Computed values

Compound, Space group, Method, Result
tetragonal Ti3Ac2Tl2O10, I4/mmm, r²SCAN+rVV10, mean Bader atomic volume of thallium 26.4 Å^3; mean Bader atomic volume of actinium 19.3 Å^3; mean Bader atomic volume of titanium 6.9 Å^3; mean Bader atomic volume of oxygen 12.5 Å^3
monoclinic AuLa4AsSe2, P2/m, r²SCAN+rVV10, mean Bader atomic volume of lanthanum 23.4 Å^3; mean Bader atomic volume of gold 36.4 Å^3; mean Bader atomic volume of arsenic 35.0 Å^3; mean Bader atomic volume of selenium 33.4 Å^3
MgHgS2, P3m1, r2SCAN meta-GGA, mean Bader atomic volume of magnesium 6.5 Å^3; mean Bader atomic volume of mercury 24.7 Å^3; mean Bader atomic volume of sulfur 33.1 Å^3
orthorhombic CaK2I4, Pbam, r²SCAN+rVV10, mean Bader atomic volume of potassium 22.5 Å^3; mean Bader atomic volume of calcium 14.9 Å^3; mean Bader atomic volume of iodine 55.3 Å^3
monoclinic AlAu6Pd2, C2/m, r2SCAN meta-GGA, mean Bader atomic volume of palladium 17.1 Å^3; mean Bader atomic volume of gold 18.2 Å^3; mean Bader atomic volume of aluminum 5.7 Å^3
orthorhombic WZnO3F2, Cmcm, r2SCAN meta-GGA, mean Bader atomic volume of zinc 9.3 Å^3; mean Bader atomic volume of tungsten 8.9 Å^3; mean Bader atomic volume of oxygen 14.8 Å^3; mean Bader atomic volume of fluorine 12.8 Å^3
monoclinic PaNaKTe3, P21/m, r²SCAN+rVV10, mean Bader atomic volume of potassium 21.8 Å^3; mean Bader atomic volume of sodium 10.7 Å^3; mean Bader atomic volume of protactinium 23.9 Å^3; mean Bader atomic volume of tellurium 51.3 Å^3
RbSn4S8, C2/m, r²SCAN+rVV10, mean Bader atomic volume of rubidium 28.9 Å^3; mean Bader atomic volume of tin 14.9 Å^3; mean Bader atomic volume of sulfur 30.2 Å^3
orthorhombic In6NbTi5, Immm, r2SCAN meta-GGA, mean Bader atomic volume of titanium 13.8 Å^3; mean Bader atomic volume of niobium 19.8 Å^3; mean Bader atomic volume of indium 23.6 Å^3
Pd6PtCu5, Cmmm, r2SCAN meta-GGA, mean Bader atomic volume of palladium 15.2 Å^3; mean Bader atomic volume of platinum 17.0 Å^3; mean Bader atomic volume of copper 11.0 Å^3
triclinic TaLi8O6, P-1, r2SCAN meta-GGA, mean Bader atomic volume of lithium 2.9 Å^3; mean Bader atomic volume of tantalum 10.8 Å^3; mean Bader atomic volume of oxygen 16.0 Å^3
Rb3Ag2HgF9, P-3m1, r2SCAN meta-GGA, mean Bader atomic volume of rubidium 25.7 Å^3; mean Bader atomic volume of silver 14.4 Å^3; mean Bader atomic volume of mercury 17.0 Å^3; mean Bader atomic volume of fluorine 15.1 Å^3